First-principles data

Q: What does r2SCAN give for Zn4AsPN6 (Cm) (+2% isotropic strain within the (010) plane)?
A: The lowest optical phonon at the zone centre (negative if imaginary) is 123.6 cm⁻¹, the mean electronic relative permittivity is 5.473 and the long-wavelength refractive index (mean over directions) is 2.339.

Task: estimate the PET-MAD-S 1.6 (machine-learned potential) result for TaNb3V4Al4 (Pmm2) ((001) biaxial strain, ε∥ = +1%, ε⊥ = 0).
Answer: lowest optical phonon at the zone centre (negative if imaginary) 79.75 cm⁻¹